DFT results

At the MEAM (force field) level, CrFeNi8 (P4/m) (1 + 1 superlattice) shows a shear modulus (VRH average) of 81.83 GPa, an E_Hill of 213.8 GPa, a VRH Poisson's ratio of 0.306, a longitudinal sound velocity vl (polycrystalline) of 5.832 km/s, a S-wave velocity of the polycrystalline material of 3.083 km/s and a θD from elastic constants of 459.4 K.

At the PET-OMAD-S (machine-learned potential) level, NbVReMoB4 (Amm2, orthorhombic) ((2+2) SL) shows a shear modulus (VRH average) of 172.2 GPa, an E_Hill of 427.2 GPa, a VRH Poisson's ratio of 0.240, a longitudinal sound velocity vl (polycrystalline) of 7.191 km/s, a S-wave velocity of the polycrystalline material of 4.205 km/s and a θD from elastic constants of 644.4 K.